Simulation summary

| crystal | case | functional | remark | XPS chemical shift ΔE$_b$ of the Ga 2p level relative to its mean in the defect-free film [eV] |
|---|---|---|---|---|
| a-InGaZnO$_4$ (low density, 4.75 g/cc) | Ga atom (with a share of the trapped electrons; neighbours O at 1.77, 1.83 and 1.84 Å; nearest metal Zn at 2.75 Å; 1.71 Å from the defect) at an O vacancy (charge 0; the missing O was bonded to 1 In, 1 Ga and 1 Zn; nearest metals In at 1.6 Å, Ga at 1.7 Å, Zn at 1.8 Å, In at 3.7 Å and Zn at 4.0 Å) | HSE06 ΔSCF on r²SCAN geometries | not checked against measurements; a learned potential made the glass | -0.32 |
| amorphous Ga$_2$O$_3$ (a-Ga$_2$O$_3$) | Ga atom (with a share of the trapped electrons; neighbours O at 1.95, 1.97, 1.98 and 2.21 Å; nearest metal Ga at 2.51 Å; 3.36 Å from the defect) at interstitial H (charge -1; as a hydroxyl; nearest metals Ga at 2.4 Å, Ga at 2.6 Å, Ga at 2.7 Å, Ga at 2.8 Å and Ga at 2.9 Å) | HSE06 ΔSCF on r²SCAN geometries | not checked against measurements; a learned potential made the glass; metals trap two of the electrons, and in HSE06 such forms are almost never as stable as charge +1; includes a lasting rearrangement of the glass; without the cell's charged background, about 0.2 eV higher per unit of positive charge | -0.39 |